1. Pb₂TcZr₆ (No. 189): derived from r²SCAN and from Eliashberg theory (on PBEsol's linear response) thermodynamic critical field at 0 K 58 mT